Simulation summary

Compound; Functional; Interface energy [J/m²]
InAlAs2 (001) covered by Cd; DFT (r2SCAN); 0.56